{"formula": "(112̄1)-oriented C40 tantalum disilicide surface", "sg": "P6₄22", "xc": "BEEF-vdW, on RPBE's structures", "adsorption energy of O by BEEF-vdW [eV]": -1.31}
{"formula": "rhombohedral C3A", "sg": "R3", "xc": "r2SCAN+U, scaled to measurement", "energy of Mn²⁺'s emission from r2SCAN+U [eV]": 1.72}
{"formula": "monoclinic Ba₂LaRuO₆", "sg": "C2/m", "xc": "SCAN", "calculated band gap [eV]": 1.51}
{"formula": "hexagonal niobium(IV) sulfide", "sg": "P6̄m2", "xc": "rev-vdW-DF2", "volume [Å³/atom]": 19.1}